Computed values

scalar-relativistic LDA gives an isolated system of one neutral nitrogen atom and one neutral gold atom (b = 0 trajectory on the lowest electronic state found, as a function of relative translational energy) (remark: not checked against measurements) a r_min(E = 1000 eV) of 0.4742 angstrom and a r_min(E = 3000 eV) of 0.3183 angstrom. scalar-relativistic LDA predicts that an isolated system of one neutral iron atom and one neutral krypton atom (b = 0 trajectory on the lowest electronic state found, as a function of relative translational energy) (remark: not checked against measurements) has a r_min(E = 1000 eV) of 0.571 angstrom and a r_min(E = 3000 eV) of 0.3959 angstrom. scalar-relativistic MP2 predicts that an isolated system of one neutral nitrogen atom and one neutral phosphorus atom (b = 0 trajectory on the lowest electronic state found, as a function of relative translational energy) (remark: not checked against measurements) has a r_min(E = 1000 eV) of 0.3117 angstrom and a r_min(E = 3000 eV) of 0.1813 angstrom. scalar-relativistic LDA gives an isolated pair of neutral Ar and Ge atoms (lowest electronic state found, head-on collision, by centre-of-mass energy) (remark: not checked against measurements) a r_min(E = 1 eV) of 2.044 angstrom, a r_min(E = 3 eV) of 1.827 angstrom, a r_min(E = 10 eV) of 1.551 angstrom, a r_min(E = 30 eV) of 1.289 angstrom, a r_min(E = 100 eV) of 0.994 angstrom and a r_min(E = 300 eV) of 0.733 angstrom. scalar-relativistic LDA predicts that an isolated system of one neutral phosphorus atom and one neutral xenon atom (b = 0 trajectory on the lowest electronic state found, as a function of relative translational energy) (remark: not checked against measurements) has a r_min(E = 1000 eV) of 0.574 angstrom and a r_min(E = 3000 eV) of 0.385 angstrom. scalar-relativistic Hartree-Fock gives an isolated pair of neutral Kr and Re atoms (lowest electronic state found, head-on collision, by centre-of-mass energy) (remark: not checked against measurements; lacks spin-orbit coupling, which matters here) a r_min(E = 1 eV) of 2.761 angstrom, a r_min(E = 3 eV) of 2.262 angstrom, a r_min(E = 10 eV) of 1.842 angstrom, a r_min(E = 30 eV) of 1.522 angstrom and a r_min(E = 100 eV) of 1.201 angstrom. scalar-relativistic MP2 predicts that an isolated system of one neutral cobalt atom and one neutral cadmium atom (b = 0 trajectory on the lowest electronic state found, as a function of relative translational energy) (remark: not checked against measurements; less sure, as one determinant describes the pair poorly) has a r_min(E = 30 eV) of 1.373 angstrom. scalar-relativistic Hartree-Fock predicts that an isolated system of one neutral calcium atom and one neutral molybdenum atom (b = 0 trajectory on the lowest electronic state found, as a function of relative translational energy) (remark: not checked against measurements) has a r_min(E = 1000 eV) of 0.572 angstrom and a r_min(E = 3000 eV) of 0.3911 angstrom.